BaSrBi2S5 in Cm (+3.6% shear strain between [100] and [010]) was studied in DD-r2SCANH, where its calculated E_gap equals 2.17 eV.

Au6Ag in P4/mmm was studied in HISS+SOC, where its calculated E_gap equals 0.00 eV.

Within DD-r2SCANH, InGa3Al2As6 in Pmm2 (on the lattice of InGa3Al2P6) is found to have a calculated E_gap of 1.81 eV.

RhGa3 in Pm-3m was studied in PBEsol, where its calculated E_gap equals 0.00 eV.

Ag3NbO4 in Imm2 (on the lattice of In3NbO4) was studied in BLYP (remark: doubtful: so small a gap may close between the k-points), where its calculated E_gap equals 0.10 eV.

ordered CdS0.25Se0.75 in Pm (+1.6% biaxial strain in the (001) plane, other dimensions held) was studied in GW (G0W0@HSE06), where its calculated E_gap equals 1.63 eV.

Within LDA, SiTe2 (silicon ditelluride) in I-42d (+1.6% uniaxial strain along [001], other dimensions held) (remark: doubtful: it relaxed to a cell whose proportions differ from the given one's by over 8%) is found to have a calculated E_gap of 0.56 eV.

Within PBEsol+D3(BJ)+SOC, ordered Ga0.6Al0.4As in I-4m2 (on the lattice of Ga3Al2P5) is found to have a calculated E_gap of 0.94 eV. When Ga0.6Al0.4As (alloy, F-43m) is measured, the band gap is 1.92 eV (film, 296 K, band-edge photoluminescence peak energy, composition by AES).

Within HISS, LaCu2B2C in I4/mmm is found to have a calculated E_gap of 0.00 eV.

Within r2SCAN, Cs2Rb2NaAg3S4 in Fmm2 (on the lattice of Cs2Rb2K3NaS4) is found to have a calculated E_gap of 1.24 eV.

full-Heusler MnCo2Al was studied in LDA, where its calculated E_gap equals 0.00 eV.

WMoPt2 in Cmmm was studied in HSE06, where its calculated E_gap equals 0.00 eV.

BiAuOSe in Cmme was studied in HSE06, where its calculated E_gap equals 0.29 eV.

Within HSE06, Ag3CuIn2 in Pm is found to have a calculated E_gap of 0.00 eV.

SnSi5C6 in P3m1 was studied in RS-DDH, where its calculated E_gap equals 1.60 eV.

Within evGW@r2SCAN, InAl3P2Sb2 in Cm (-1% biaxial strain in the (001) plane) is found to have a calculated E_gap of 1.57 eV.